Calculated properties

According to rVV10, CoTeCl (space group P-1) (on the lattice of CoSeCl) has a calculated E_gap of 0.41 eV.
According to TM, InCo3AuNi (space group P-6m2) has a calculated E_gap of 0.00 eV.
According to DFT-HSE06, ordered MgS0.25Se0.5Te0.25 (space group C222) (+1.6% uniaxial strain along [001], other dimensions held) has a calculated E_gap of 3.15 eV.
At the DFT-PBEsol level, Hg2OS (space group I-42d) shows a calculated E_gap of 0.00 eV.
At the DFT-r2SCAN level, Cs2UO4 (caesium uranate) (space group Cmmm) shows a calculated E_gap of 2.22 eV.
At the evGW0@r2SCAN level, In5LiS4Se4 (space group P-42m) (+2% uniaxial strain along [110]) shows a calculated E_gap of 2.31 eV.
According to DFT-HSE06, TiZr15 (space group Pm-3m) has a calculated E_gap of 0.00 eV.
According to DFT-HSE06, delafossite CuAlO2 (space group R-3m) (+1% uniaxial strain along [0001]) has a calculated E_gap of 3.38 eV.
At the DFT-PBEsol level, TaAg2 (space group P6422) shows a calculated E_gap of 0.00 eV.
According to SG4, Ba3Sn5 (space group Cmcm) (+3% biaxial strain in the (001) plane, other dimensions held) has a calculated E_gap of 0.00 eV.
At the DFT-PBEsol level, Mo8Ta (space group I4/mmm) (at 6 GPa) shows a calculated E_gap of 0.00 eV.
According to GW (G0W0 from HSE06), MnGe2O5 (space group P-1) (remark: not the ground state) has a calculated E_gap of 3.89 eV.
At the B3PW91 level, C2H8CdN2O4Te2 (space group P21/c) (at 8 GPa) shows a calculated E_gap of 3.38 eV.
According to DFT-r2SCAN, Ni4Pt (space group I4/mmm) (spins ferromagnetic) has a calculated E_gap of 0.00 eV.
At the DFT-HSE06 level, HfCdSi2O7 (space group C2) shows a calculated E_gap of 5.50 eV.
According to DFT-HSE06, CuCNSe (space group P63mc) (on the lattice of CuCNS) has a calculated E_gap of 2.65 eV.
At the SOGGA level, RbKNaSb (space group P63mc) shows a calculated E_gap of 0.35 eV.
According to DFT-PBEsol, ZrTiAs2Se2 (space group Imm2) has a calculated E_gap of 0.00 eV.
At the M06-SX level, NiBaCl6 (space group R-3m) (at 2 GPa) shows a calculated E_gap of 1.39 eV.
At the DFT-HSE06 level, HfZnCuLiS4 (space group P222) (+2% uniaxial strain along [010]) shows a calculated E_gap of 2.50 eV.
According to DFT (LDA), C27H22N2O (space group P-1) (at 1 GPa) has a calculated E_gap of 1.77 eV.
At the DFT-PBEsol level, Ge6Se5Te (space group C2/m) (-1.5% uniaxial strain along [100]) shows a calculated E_gap of 0.00 eV.
According to DFT (LDA), Al4Ag2PtIr (space group P4mm) has a calculated E_gap of 0.00 eV.
At the DFT-r2SCAN level, In2Ag4Au3 (space group C2/m) shows a calculated E_gap of 0.00 eV.